Compound	System	Functional	Remark	¹¹⁵In nuclear quadrupole coupling constant (C_Q) [MHz]	Asymmetry parameter of the nuclear quadrupole interaction
amorphous InGaZnO4 generated with a cooling rate of 270 K/ps	In atom (bonded to 4 O; 3.51 Å from the defect) at an O vacancy holding one H (charge +1; as H on metal; the missing O was bonded to 2 In, 1 Ga and 1 Zn; nearest metals In at 2.0 Å, Zn at 2.2 Å, In at 2.8 Å, Ga at 3.3 Å and Ga at 3.5 Å)	DFT-r2SCAN	such values missed their lab check, which had only other elements; a learned potential made the glass; includes a lasting rearrangement of the glass	-156	0.66